First-principles data

When Zr on the Mg site in MgO (Fm-3m) (charge +2, atom: O with 1 Zr at 2.09 Å and 5 Mg at 2.16 to 2.17 Å, 2.1 Å from the defect) is calculated with PBEsol ΔSCF on r2SCAN geometries (remark: such values missed their lab check), the O 1s XPS chemical shift relative to the defect-free host is 1.44 eV.